Calculated properties

- bilayer of WSSe (S-W-Se from the bottom) on MoSSe (Se-Mo-S from the bottom) sliding from AbA BcB to AbA CaC stacking, stacking order: bottom → top, anions: uppercase, in-plane lattices: strained to match: r²SCAN+rVV10 (remark: not checked against measurements) switchable 2D polarization (half the absolute change in out-of-plane dipole moment per unit area) 0.567 pC/m, interlayer binding energy for AbA CaC stacking 21.69 meV/Å², energy barrier for sliding out of AbA CaC stacking 16.08 meV per unit cell, sliding barrier per unit area E_b/A from AbA CaC stacking 1.773 meV/Å², sliding barrier (out of AbA BcB stacking) 14.95 meV per unit cell, interlayer τ_max (sliding from AbA CaC) 473 MPa